| formula | system | method | remark | result |
|---|---|---|---|---|
| a 3-atom Al cluster on 4H-SiC(0001), with one H on each top Si atom | lowest heaped or upright form | r2SCAN+rVV10 | - | closest Al···Al contact within the cluster 2.50 Å; nearest-neighbour distance to surface H 2.87 Å; Bader net charge on the supported cluster (positive = electron-deficient) 0.05 e; m$_s$ of the cluster (Hirshfeld, net) 0.9 μ_B; E$_{adh}$, frozen free-cluster reference (positive = bound) 0.27 eV |
| Al_6 on clean ZrN(100) | most stable three-dimensional or standing geometry | r2SCAN+rVV10 | - | closest Al···Al contact within the cluster 2.63 Å; nearest-neighbour distance to surface N 1.99 Å; Bader net charge on the supported cluster (positive = electron-deficient) 0.94 e; m$_s$ of the cluster (Hirshfeld, net) 0.0 μ_B; E$_{adh}$, frozen free-cluster reference (positive = bound) 11.85 eV |
| Al_5 on clean GaN(10$\bar{1}$0) | lowest-energy flat-lying configuration | r2SCAN+rVV10 | - | closest Al···Al contact within the cluster 2.67 Å; nearest-neighbour distance to surface N 1.88 Å; Bader net charge on the supported cluster (positive = electron-deficient) 4.71 e; m$_s$ of the cluster (Hirshfeld, net) 0.6 μ_B; E$_{adh}$, frozen free-cluster reference (positive = bound) 13.16 eV |
| aluminum cluster (n = 5) on a bare TaN(100) substrate in the distorted cubic phase | most stable three-dimensional or standing geometry | DFT (PBEsol) | a soft, vacancy-free slab, unlike the real crystal | closest Al···Al contact within the cluster 2.58 Å; nearest-neighbour distance to surface N 1.98 Å; Bader net charge on the supported cluster (positive = electron-deficient) 2.01 e; m$_s$ of the cluster (Hirshfeld, net) 0.0 μ_B; E$_{adh}$, frozen free-cluster reference (positive = bound) 8.90 eV |
| Al 6-mer on monolayer hexagonal BN | lowest-energy flat-lying configuration | r2SCAN+rVV10 | - | closest Al···Al contact within the cluster 2.48 Å; nearest-neighbour distance to surface N 3.26 Å; m$_s$ of the cluster (Hirshfeld, net) 0.1 μ_B; E$_{adh}$, frozen free-cluster reference (positive = bound) 0.84 eV |
| Al5 cluster on Co(0001) | lowest-energy flat-lying configuration | RPBE | - | closest Al···Al contact within the cluster 2.69 Å; nearest-neighbour distance to surface Co 2.39 Å; Bader net charge on the supported cluster (positive = electron-deficient) 3.28 e; m$_s$ of the cluster (Hirshfeld, net) 0.5 μ_B; E$_{adh}$, frozen free-cluster reference (positive = bound) 9.44 eV |
| a 6-atom Al cluster on bare GaAs(110) | lowest flat-lying form | r2SCAN+rVV10 | the flat form isn't level | closest Al···Al contact within the cluster 2.51 Å; nearest-neighbour distance to surface As 2.48 Å; m$_s$ of the cluster (Hirshfeld, net) 0.0 μ_B; E$_{adh}$, frozen free-cluster reference (positive = bound) 9.38 eV |
| 3-atom Al nanocluster on the hydroxylated α-Al$_2$O$_3$(0001) surface carrying 15.3 bridging OH per nm² | most stable three-dimensional or standing geometry | r2SCAN+rVV10 | may include a change of the surface itself | closest Al···Al contact within the cluster 2.46 Å; nearest-neighbour distance to surface O 1.96 Å; m$_s$ of the cluster (Hirshfeld, net) 0.8 μ_B; E$_{adh}$, frozen free-cluster reference (positive = bound) 2.40 eV |
| Al6 cluster on Cu(100) | lowest-energy flat-lying configuration | r2SCAN+rVV10 | - | closest Al···Al contact within the cluster 2.62 Å; nearest-neighbour distance to surface Cu 2.43 Å; Bader net charge on the supported cluster (positive = electron-deficient) 4.34 e; m$_s$ of the cluster (Hirshfeld, net) 0.0 μ_B; E$_{adh}$, frozen free-cluster reference (positive = bound) 13.33 eV |
| Al2 cluster on Ru(0001) | lowest-energy flat-lying configuration | r2SCAN+rVV10 | the program warned about an electronic state | closest Al···Al contact within the cluster 2.82 Å; nearest-neighbour distance to surface Ru 2.46 Å; Bader net charge on the supported cluster (positive = electron-deficient) 2.28 e; m$_s$ of the cluster (Hirshfeld, net) 0.0 μ_B; E$_{adh}$, frozen free-cluster reference (positive = bound) 7.36 eV |